Computed values

Crystal, Space group, System, Method, Total magnetic moment per atom [Bohr magnetons per atom]
Ba2NiP2, I4/mmm, at 2 GPa, DFT (PBEsol), 0.1
Ir12FeCo2, I4/m, -, MS0, 0.5
Fe3Sn2Ge, P6/mmm, spins 120° order, DFT (PBEsol), 0.0
Ti4MnCu3, P4/mmm, -, r2SCAN meta-GGA, 0.3